DFT results

compound, space group, method, "κ_L along a at room temperature (BTE, r2SCAN) [W m-1 K-1]", "κ_L along b at room temperature (r2SCAN, phonon BTE) [W m-1 K-1]", lattice thermal conductivity κ_L in the c direction at room temperature from the phonon BTE with the r2SCAN functional [W m-1 K-1], "phonon mean free path at 50% cumulative lattice thermal conductivity at room temperature (BTE, r2SCAN) [nm]", "lattice contribution to the thermal conductivity at room temperature (directional average, single isotope per element, r2SCAN + BTE) [W m-1 K-1]", "4-phonon to total scattering rate ratio for heat-carrying modes (phonon BTE, r2SCAN, 300 K) [%]", measured
Ag3 Cu3 P2 S8, P1, r2SCAN+rVV10, 0.57, 0.51, 0.61, 19.7, 0.56, 22.3, -
Hg2 Mo2 O7, P-1, r2SCAN meta-GGA, 2.71, 1.85, 2.57, 11.0, 2.11, 18.2, -
La2 O5 Pd2, P42/m, r2SCAN meta-GGA, 7.43, 7.43, 10.37, 82.3, 8.55, 3.5, -
chalcopyrite ZnSiAs2, I-42d, r2SCAN meta-GGA, 22.60, 22.60, 20.96, 256.2, 22.94, 9.3, thermal conductivity = 14 W/(m K) (298 K)
Ga4 Sb2 Sn1 Te1, I-42m, r2SCAN+rVV10, 14.89, 14.89, 13.39, 192.9, 14.65, 12.6, -
KInTe2, I4/mcm, r2SCAN+rVV10, 1.10, 1.10, 3.10, 22.5, 1.78, 13.0, -
Ge3 Li1 Sb1 Te5, R3m, r2SCAN+rVV10, 1.26, 1.26, 0.48, 6.8, 1.01, 14.6, -
Ba2 In1 Te5 Y1, Cmc21, r2SCAN meta-GGA, 1.86, 0.57, 0.80, 19.4, 1.08, 8.8, -